Computed values

L10 PtPd (P4/mmm), +1.5% biaxial strain in the (001) plane / r2SCAN / mean density of states in a window of roughly ±0.2 eV centred on E_F: 1.737 states/eV per atom / ⟨v_F⟩: 3.358 10⁵ m/s
rock-salt TiC / PBE / E_form: -0.9 eV per atom [experimental value: formation enthalpy -184.1 kJ/mol (298.15 K, oxygen bomb calorimetry)]
BaSrTiSnO₆ (Pmmm), 2.5 GPa / PET-OMat-S+D3(BJ) (machine-learned potential) / lowest zone-centre optic mode frequency (negative when imaginary): -221.7 cm⁻¹
NbMo₃S₇Se (Pm) / r²SCAN+D3(BJ) / average volume per atom: 18 A^3/atom
WReO6 (P4/mmm), at 10 GPa / PET-MAD-S 1.6 (machine-learned potential) / average volume per atom: 13 A^3/atom
PdIrGe (P6₃/mmc), 16 GPa / PBEsol / lattice parameter along the a axis: 4.154 Å / c-axis lattice parameter: 5.414 Å / density: 15.24 g/cm3 / average nearest-neighbor distance ⟨d_NN⟩: 2.501 Å / shortest Pd–neighbor distance in the first coordination shell: 2.399 Å / largest Pd–ligand distance in the first coordination shell: 2.399 Å
Y₂Ag₂MgSn (P3m1) / r2SCAN (remark: doubtful: it includes the strain energy of another functional's geometry) / E_form: -0.4 eV per atom
As3Sb (Pm) / PBE+D3(BJ) / average volume per atom: 23 A^3/atom
KScHf₂O₆ (Amm2) / GLLB-SC / computed band gap: 6.4 eV
CrB-type VB (Cmcm), +1.5% biaxial strain in the (001) plane, other dimensions held / WC / mean density of states in a window of roughly ±0.2 eV centred on E_F: 0.321 states/eV per atom / ⟨v_F⟩: 3.781 10⁵ m/s
HfSSe (C2/m) / PBE+D3(BJ) / lowest zone-centre optic mode frequency (negative when imaginary): 55.26 cm⁻¹
CuPt-ordered GaAlAs2 (R3m), -1% biaxial strain in the (0001) plane / PBE (remark: without LO-TO splitting) / maximum zone-center phonon frequency (no LO-TO splitting): 352 cm⁻¹
MgZnO2 (R3m), at 2 GPa / PBEsol / average volume per atom: 12 A^3/atom
Mg₃Zn₂S₅ (Immm), -3% uniaxial deformation along [010] / PBEsol / average volume per atom: 17 A^3/atom
Ti₄CrMoN₆ (C2/m), +3.6% uniaxial deformation along [100], cell otherwise fixed / PBEsol / mean density of states in a window of roughly ±0.4 eV centred on E_F: 0.471 states/eV per atom / near-E_F spin polarization: 6.24 % / maximum local spin moment: 1.937 μB / strain energy: 17.82 meV/atom / tension-positive uniaxial stress: 16.30 GPa
Al3Ta3N8 (R-3m) / PBE / average electron effective mass: 0.40 m_0
Co₂GeSi (P4/mmm) / MACE-MPA-0 (machine-learned potential) / average volume per atom: 11 A^3/atom
K2TaNbO6 (R3m), at 4 GPa / LDA / computed band gap: 2.0 eV [experimental value: KTa0.5Nb0.5O3 (alloy) at ambient pressure: band gap 3.6 eV]
LaH₂F (P4/mmm) / PBE (remark: without LO-TO splitting) / maximum zone-center phonon frequency (no LO-TO splitting): 1169 cm⁻¹
CrOCl, two-dimensional (2D) nanosheet / optB86b-vdW / VBM depth below vacuum: 5.7 eV
CdCrF₄ (I4/mcm), +3% [110]/[001] shear strain / PET-OMat-S (machine-learned potential) / strain energy: 1.122 meV/atom / σ_shear: 0.882 GPa
Ca2IrMnO6 (P21/c) / PBE+U / average volume per atom: 12 A^3/atom
MnFe₃ (P2/m), +3.38% [001]/[010] shear strain / PBEsol / computed band gap: 0.0 eV
Cd5ZnP2BiAs (Amm2) / PBE / average volume per atom: 27 A^3/atom
MgCuO₂ (P-6m2) / MACE-MPA-0 (machine-learned potential) (remark: without LO-TO splitting) / maximum zone-center phonon frequency (no LO-TO splitting): 496 cm⁻¹
TaCuAl₂ (I4/mmm) / PBE / mean density of states in a window of roughly ±0.2 eV centred on E_F: 1.089 states/eV per atom / ⟨v_F⟩: 2.737 10⁵ m/s
GeSiO₄ (Cmmm) / MACE-MPA-0 (machine-learned potential) / VRH shear modulus G: 166.9 GPa / VRH-averaged elastic modulus E: 408.4 GPa
InGa₃Te₂Se₂ (P3m1) / r2SCAN (remark: doubtful: the gap is so narrow that the bands may be inverted) / harmonic average of the effective mass of holes over crystal directions: 0.185 m_0
HfZrO₄ (Pmmn) / r2SCAN / E_form: -3.8 eV per atom
BaSrHfTiO₆ (Pmmm), -2% uniaxial deformation along [001] / PBEsol / lattice parameter along the a axis: 4.069 Å / lattice parameter b: 5.724 Å / c-axis lattice parameter: 5.577 Å / density: 6.997 g/cm3 / average nearest-neighbor distance ⟨d_NN⟩: 2.138 Å / shortest O–neighbor distance in the first coordination shell: 1.941 Å
Ba₂ZrRuO₆ (P4/mmm) / SevenNet-0 (machine-learned potential) (remark: not the ground state) / average volume per atom: 14 A^3/atom
BaSrHf₂O₆ (Fm-3m) / PBE (remark: without LO-TO splitting) / maximum zone-center phonon frequency (no LO-TO splitting): 816 cm⁻¹